formula  symmetry  case  method  remark  result
Hf4InC2Sb  -  (11-20) film, about 8 Å thick (on the ordered crystal's own axes), with P for the outermost Sb  hybrid DFT (HSE06)  -  work function 3.7 eV
L12 ZrRh3  Pm-3m  point defect Hf(Zr), on 1 of 8 sublattice sites  DFT (LDA)  -  density of states within about 0.4 eV of the Fermi level 0.945 states/eV per atom
SnTeS4  Pmn21  sheet, 4 layers  TASK  doubtful  mean electron mass 0.36 electron masses
(101)-oriented V2MnRu3 surface  P4/mmm  11.3 Å thick film  DFT-PBEsol  not the ground state  work function 4.1 eV
(010)-oriented Nb3WMo6 surface  P21/m  9.0 Å thick film  PET-OMAD-S (machine-learned potential)  -  surface energy 2.9 J/m²
Cu2P  P4/nmm  (101) surface, 12.2 Å film  mBEEF  doubtful: it includes the strain energy of another functional's geometry  surface energy 0.4 J/m²
ScSbO4  C2/c  neutral point defect V(Sb), simulation box of 24 atoms  DFT (r2SCAN)  -  net spin moment of the cell 5 μB; largest spin moment on one atom 1.222 μB
ScCu5Sn2  P4/mmm  -  hybrid DFT (HSE06)  -  density of states within about 0.4 eV of the Fermi level 0.249 states/eV per atom
Au7CuIn2Sb2  Fmmm  -  DFT (r2SCAN)  -  density of states within about 0.4 eV of the Fermi level 0.378 states/eV per atom
(10-10)-oriented Co2Ag surface  P-3m1  4.5 Å thick film  hybrid DFT (HSE06)  -  net moment 1.4 μB per atom
Ta3Zn2N  P4132  point defect P(N), on 1 of 4 sublattice sites  r2SCAN+D3(BJ)  -  substitution energy 2.7 eV
K2NaIrH6  Fm-3m  (110) surface, 5.7 Å film  r2SCAN+SOC  -  electron affinity 1.5 eV